First-principles data

We ran DD-RSH-CAM on O_i in rhombohedral antimony tritelluride (space group R-3m, no. 166) and found that its minimum O–Te interatomic distance in charge state 0 is 1.93 Å and its minimum O–Sb interatomic distance in charge state -2 is 2.11 Å.